the reaction HCOOH* → HCO* + OH* on Ru(0001) precovered with 5.9 CO per nm², 1.02 nm² cell by rev-vdW-DF2 (remark: this method missed its lab check on clean surfaces' barriers; any barrier to entering the layer is left out) => ETS relative to the gas-phase reactant -0.48 eV
decomposition of surface-bound NH3 to surface-bound NH2 and H on Mo(321) with 3.6 coadsorbed N(CH3)2 per nm², periodic surface cell of 1.11 square nanometres by RPBE//rev-vdW-DF2 (remark: any barrier to entering the layer is left out) => ETS relative to the gas-phase reactant 0.75 eV
Rh(acac)(CO)2(a) → Rh(acac)(CO)(a) + CO(a) over Rh(111) carrying a preadsorbed Al layer of 11.4 per nm², 1.57 nm² cell, acac: acetylacetonate by rev-vdW-DF2 (remark: this method missed its lab check on clean surfaces' barriers; the layer has a lower arrangement that the search missed; the surface itself rearranges; the search may have missed a lower arrangement of the layer) => ETS relative to the gas-phase reactant -3.43 eV
the reaction IrCp(CO)2* → Ir(CO)2* + (Cp)* on Ir(211) precovered with 5.5 H per nm², 1.82 nm² cell by optB88-vdW//rev-vdW-DF2 (remark: the same calculation in rev-vdW-DF2 missed its lab check on clean surfaces' barriers; the saddle is mainly another motion than the bond's breaking) => ETS relative to the gas-phase reactant -3.28 eV
SiH3CH3* → CH3* + SiH3* on silicon-terminated C54-TiSi2(111) with 10.3 preadsorbed Cl/nm², periodic surface cell of 1.36 square nanometres by r2SCAN+rVV10//rev-vdW-DF2 (remark: the same calculation in rev-vdW-DF2 missed its lab check on clean surfaces' barriers; the layer has a lower arrangement that the search missed; the barrier may be too high, as the path starts above the reactants' lowest state; the surface itself rearranges; counts from the reactant's rearranged layer; the top may be too high, as its layer is in a higher form than the reactant's; may include a further rebuilding of the surface) => ETS relative to the gas-phase reactant 2.72 eV